Computed values

Calculations on a Nb dopant on a Sc site (next to 6 Ag, 2 Bi and 6 Sc) in Sc₆Ag₅Bi (space group C2/m, No. 12) (1 in 12) with HSE yield an average DOS within approximately ±0.4 eV of the Fermi level of 0.563 states/eV per atom.
With r2SCAN+SOC, we obtain for a neutral Ir vacancy (site 3 of 4) in ZrTa₂Ir₉ (space group P4/mmm, No. 123) (24-atom cell) an average DOS within approximately ±0.4 eV of the Fermi level of 0.569 states/eV per atom.
Calculations on a Sn dopant on a Ga site in Pt₂Ga₂Al (space group P-3m1, No. 164) (1 in 18) with DFT-LDA yield an average DOS within approximately ±0.4 eV of the Fermi level of 0.206 states/eV per atom.
With rev-vdW-DF2, we obtain for a Zr dopant on a Ti site in titanium monosilicide (space group Cmmm, No. 65) (1 in 16) an average DOS within approximately ±0.4 eV of the Fermi level of 0.602 states/eV per atom.